Within HSE06-D3(BJ)//r²SCAN+rVV10, the etch step (*Ge)2(*GeF)GeF + MeOH(g) → (*Ge)2(*GeF)Ge(OCH3) + HF(g) (MeOH replacing F) on (2×1) Ge(100) with one fluorine atom chemisorbed on each atom of the surface dimers (1.28 nm² cell) (remark: not checked against measurements) is found to have an E_ads = E(surface + reactant) − E(surface) − E(reactant) of -0.64 eV, an E(separated products) − E(separated reactants) of -0.04 eV, an adsorbed product complex energy with respect to the isolated reactants of -0.61 eV and a desorption energy E_des of the volatile product of 0.57 eV.